Computed values

[RPBE] Ba20OTe19 (P-1, triclinic), (001) face (remark: on (001), next to Ba and O): RPBE energy of H2 fragments coadsorbed on neighboring sites = -0.34 eV
[RPBE] Al6Ga11ZnNi18 (Pm, monoclinic), (001) face (remark: on the Ni6ZnGa5 side of (001), next to Ni and Zn): RPBE energy of H2 fragments coadsorbed on neighboring sites = -0.20 eV
[RPBE] Pt8Ge5As3Se8 (P1, triclinic), (001) face (remark: on the second side of (001), next to Ge and Pt): RPBE energy of H2 fragments coadsorbed on neighboring sites = 0.87 eV
[RPBE] GaCd2Cu3 (P4_132, cubic), (100) face (remark: on (100), next to Cu and Ga): RPBE energy of H2 fragments coadsorbed on neighboring sites = 0.22 eV